Computed values

Q: What does DFT-HSE06 give for Cd2MgS2Te (space group P3m1) (at 1.5 GPa)?
A: The volumetric strain is -2.817 %.